Computed values

BLYP run on cubic FeBaO₃ (Pm3̄m), FM state finished: DOS near E_F (about ±0.4 eV) = 0.289 states/eV per atom, spin polarization near the Fermi level = -20.00 %, largest atomic spin magnetic moment = 3.071 μ_B